With PET-OMat-S (machine-learned potential), we obtain for trigonal Hg5ZnS2Te4 [P3m1, no. 156] an average volume per atom of 32.3 Å^3/atom.
Calculations on tetragonal Cu3Sn2Sb [P4/mmm, no. 123] with r2SCAN (remark: doubtful) yield a DOS within ~0.2 eV of EF of 0.391 states/eV per atom.
With r2SCAN, we obtain for trigonal PdRu7Ge4 [P-3m1, no. 164] a net spin moment of 0.14 Bohr magnetons per atom.
Calculations on triclinic C6H6N4O2 [P-1, no. 2] (+1% biaxial strain in the (100) plane) with HISS (remark: doubtful) yield a conduction-band effective mass of 2.17 m₀.